{"compound": "rhodium silicide (RhSi)", "space_group": "Pnma", "system": "random distribution of interstitial oxygen, 3.0 per 100 lattice sites", "method": "PBEsol", "remark": "many defects may have changed form on relaxing", "rms displacement u_rms of atoms from their lattice sites [angstrom]": 0.18, "largest principal strain against the perfect crystal at equal volume (in any cell, uncertain by up to 2 points) [%]": 1.0, "average interstitial–Si coordination number": 2.9, "average interstitial–Rh coordination number": 1}
{"compound": "nickel monosilicide (NiSi)", "space_group": "Pnma", "system": "random substitution of nickel by silicon, 6.2 per 100 lattice sites, or 12% of the Ni sites", "method": "PBEsol", "remark": "a cell changed shape, which a film might not allow", "rms displacement u_rms of atoms from their lattice sites [angstrom]": 0.19, "largest principal strain against the perfect crystal at equal volume (in any cell, uncertain by up to 2 points) [%]": 6.5}